Computed values

Within optPBE-vdW, Zn<sub>6</sub>BaSi<sub>2</sub> (P4/mmm, tetragonal) is found to have an average DOS within approximately ±0.4 eV of the Fermi level of 0.284 states/eV per atom.
Within SCAN+rVV10, a neutral Sc-on-Zn antisite in ScPt2Zn3 (P6/mmm) (36-atom cell) is found to have an average DOS within approximately ±0.4 eV of the Fermi level of 0.445 states/eV per atom.
Within DFT (PBEsol), a substitutional Sn impurity at the Nb site (SnNb) in W<sub>3</sub>Nb (P4<sub>2</sub>/mmc, tetragonal) (sublattice concentration 1/8) is found to have an average DOS within approximately ±0.4 eV of the Fermi level of 0.590 states/eV per atom.
Within HSE06 hybrid DFT, a neutral Co-site vacancy (VCo) (site 3 of 3) in Co<sub>5</sub>Ge (Cmmm, orthorhombic) (calculated in a cell of 36 atoms) (remark: doubtful: the cells may be in different spin or electronic states, so their differences needn't come from the stated change) is found to have an average DOS within approximately ±0.4 eV of the Fermi level of 0.263 states/eV per atom, a spin polarisation in the vicinity of the Fermi level of -7.65 %, a total spin magnetic moment of the cell of 51.12 μB and a maximum atom-resolved spin moment of 2.053 μB.
Ga substituting for Ge in Sc4Rh7Ge6 (Im-3m) (1 in 12) was studied in r2SCAN meta-GGA, where its average DOS within approximately ±0.4 eV of the Fermi level equals 0.424 states/eV per atom.
Within r2SCAN meta-GGA, a substitutional Sn impurity at the Zn site (SnZn) (site 1 of 2) in Zn<sub>3</sub>Ni<sub>2</sub>Ca (P6/mmm, hexagonal) (11.1% Sn-doped) is found to have an average DOS within approximately ±0.4 eV of the Fermi level of 0.488 states/eV per atom.
Within r2SCAN+rVV10, a substitutional Fe impurity at the Cr site (FeCr) in Au<sub>5</sub>Cr (Cmmm, orthorhombic) (sublattice concentration 1/4) is found to have an average DOS within approximately ±0.4 eV of the Fermi level of 0.389 states/eV per atom, a total spin magnetic moment of the cell of 0.952 μB and a maximum atom-resolved spin moment of 3.911 μB.
A substitutional Be impurity at the Cr site (BeCr) in C11b AlCr<sub>2</sub> (sublattice concentration 1/18) was studied in DFT (PBEsol), where its average DOS within approximately ±0.4 eV of the Fermi level equals 0.745 states/eV per atom.
VTiO<sub>4</sub> (P2<sub>1</sub>2<sub>1</sub>2<sub>1</sub>, orthorhombic) was studied in WC, where its average DOS within approximately ±0.4 eV of the Fermi level equals 0.300 states/eV per atom, its spin polarisation in the vicinity of the Fermi level equals 94.95 % and its maximum atom-resolved spin moment equals 0.971 μB.
RuPdGaAl (Pmmm) was studied in r2SCAN meta-GGA, where its average DOS within approximately ±0.4 eV of the Fermi level equals 0.288 states/eV per atom.
Within r2SCAN-L, VAl12 (Im-3) is found to have an average DOS within approximately ±0.4 eV of the Fermi level of 0.522 states/eV per atom.
A neutral Au-on-Cu antisite (AuCu) in Cu<sub>4</sub>AuZr (F-43m, cubic) (calculated in a cell of 24 atoms) was studied in HSE06 hybrid DFT, where its average DOS within approximately ±0.4 eV of the Fermi level equals 0.355 states/eV per atom.